hybrid DFT (HSE06) predicts that In3N2P (P3m1) (+3% uniaxial strain along [11-20]) has a theoretical bandgap energy of 0.00 eV.

PBEsol0 predicts that In₃As₂Sb (I4̄m2) (remark: doubtful: the run may have ended in a false, metastable or unconverged electronic or spin state) has a theoretical bandgap energy of 0.35 eV.

HSE12s gives Hg7S2Se3Te2 (R3m) (on the lattice of Cd7S2Se3Te2) a theoretical bandgap energy of 0.00 eV.

hybrid DFT (HSE06) predicts that Ag₃TeSe₃Br (R3m) has a theoretical bandgap energy of 1.83 eV.